Simulation summary

a 6-atom Fe cluster on bare Si(100), with buckled dimers (p(2×2)), lowest form found, unreacted with the surface
functional: r2SCAN+rVV10
remark: this method missed its lab check; an atom lies within the surface; the lowest form lies wholly beneath the top layer; includes a change of depth between the clusters; a larger cell may hold a lower, longer shape; rests on an intact structure that is metastable against reacting with the surface; its magnetic state differs between methods; the flat form isn't level
binding energy relative to separate adsorbed clusters of 3 and 3 atoms (positive if bound): 1.41 eV

H-terminated Si0.5Ge0.5(100)-(2×1) with one H per dimer atom, etch step Cl2(g) → Cl (on a further Ge) + Cl (on a further Si), with the surface's Si-Ge parted (the first reaction of Cl2 near the Ge-Si back bond of (*Ge)(*Si)(*SiH)GeH), at a site with one Ge that starts bonded to H at 1.54, Si at 2.40, Si at 2.46 and Ge at 2.44 Å, 1.22 nm² cell
functional: r2SCAN+rVV10
remark: its k-points omit Γ, so the gap may be too wide; one random arrangement of the alloy
position of the slab's highest filled level prior to reaction, with the vacuum level set to zero: -5.06 eV
slab LUMO energy vs. vacuum before the reaction step: -3.38 eV